Calculated properties

Task: estimate the HSE06+D3 result for cesium telluride (P-3m1).
Answer: cell volume per atom 48.2 Å³/atom